Calculated properties

At the GFN1-xTB (tight binding) level, trigonal ordered Mo$_{0.5}$W$_{0.5}$Se$_{2}$ in P-3m1, trigonal (ε = +2.4% along [11-20], all other strain components zero) shows a hole mass (harmonic mean over directions) of 0.741 m_e, an energy relative to the unstrained cell of 5.022 meV/atom and a uniaxial stress, positive in tension of 3.366 GPa.
According to PBE, trigonal Cu$_{2}$AlGaO$_{4}$ in P-3m1, trigonal (biaxial ε$_{∥}$ = -0.8%, (10-10) plane) (remark: doubtful) has a hole mass (harmonic mean over directions) of 6.475 m_e.